Computed values

NbTaZr in #156, under biaxial strain of -3.6% in the (0001) plane by HSE12s → computed electronic band gap 0.00 eV
NbScO4 in #65 by LDA → bulk modulus B 220 GPa
Al2NiPt in #123, P4/mmm atomic arrangement with 33% mixed pairs by r2SCAN → computed electronic band gap 0.00 eV
La5CaS8 in #82 by PET-OMat-S (machine-learned potential) → minimum optical phonon frequency ω_min at the Γ point (imaginary modes negative) 67.56 cm⁻¹